We ran r2SCAN on Ca2TaTe4 (Pbam) and found that its magnetization M is 0.00 μB/atom.
When LaFeO3 (Cmcm) is calculated with r2SCAN, the magnetization M is 0.33 μB/atom. When LaFeO3 (orthorhombic perovskite, Pnma) is measured, the saturation moment per atom is 0.0088 μB (single crystal, in a saturating field, weak ferromagnetic moment of canted antiferromagnet, bulk).